crystal, symmetry, system, functional, result
GdIrCu, No. 74, (001) slab, DFT-r2SCAN, adsorption energy of H2O by r2SCAN -1.05 eV; adsorption energy of NH3 by r2SCAN -1.05 eV; adsorption energy of H2O less that of NH3 by r2SCAN 0.002 eV
ScAlCO, No. 166, (01-12) slab, DFT-r2SCAN, adsorption energy of H2O by r2SCAN -0.82 eV
o-zirconium ruthenium phosphide, -, (210) slab, DFT-r2SCAN, adsorption energy of H2O by r2SCAN -1.00 eV; adsorption energy of NH3 by r2SCAN -1.25 eV; adsorption energy of H2O less that of NH3 by r2SCAN 0.253 eV
FeCoSi2, No. 4, (100) slab, DFT-r2SCAN, adsorption energy of H2O by r2SCAN -0.65 eV; adsorption energy of NH3 by r2SCAN -1.07 eV; adsorption energy of H2O less that of NH3 by r2SCAN 0.422 eV
Co2CuGe2, No. 51, (010) slab, DFT-r2SCAN, adsorption energy of H2O by r2SCAN -0.55 eV; adsorption energy of NH3 by r2SCAN -0.93 eV; adsorption energy of H2O less that of NH3 by r2SCAN 0.376 eV
La6PtAg5, No. 65, (010) slab, DFT-r2SCAN, adsorption energy of H2O by r2SCAN -0.77 eV; adsorption energy of NH3 by r2SCAN -0.76 eV; adsorption energy of H2O less that of NH3 by r2SCAN -0.015 eV